DFT results

Q: What does SevenNet-l3i5 (machine-learned potential) give for BaSrPb2Br2 (R3m) (1 + 1 superlattice)?
A: The elastic Debye temperature is 90.15 K.

Task: estimate the rMS-RPBEl result for Ti4CO2N (P4/mmm) (superlattice with 2/2 periodicity).
Answer: density of states within about 0.4 eV of the Fermi level 0.501 states/eV per atom

Q: What does PET-OMAD-S+D3(BJ) (machine-learned potential) give for BaSrCa4SeTe5 (C2/m) (superlattice with 2/2 periodicity)?
A: The formation energy is -1.75 eV per atom.

Task: estimate the PBEsol result for SnPbSb2O4ICl (Amm2) (superlattice with 1/1 periodicity) (remark: doubtful: it relaxed to a cell whose proportions differ from the given one's by over 8%).
Answer: static dielectric constant 32.1

Q: What does PBEsol give for ZrTiIr (Imma)?
A: The volume is 17.1 Å³ per atom.

Task: estimate the r2SCAN result for LaCoInGaBi (Pmmm) (superlattice with 1/1 periodicity).
Answer: formation energy -0.40 eV per atom

Task: estimate the GFN1-xTB (tight binding) result for NbSeS (P3m1) (superlattice with 3/3 periodicity).
Answer: volume 16.2 Å³ per atom

Q: What does r2SCAN give for Hf2Ir3Ni3 (Pmmm)?
A: The density of states within about 0.4 eV of the Fermi level is 0.729 states/eV per atom.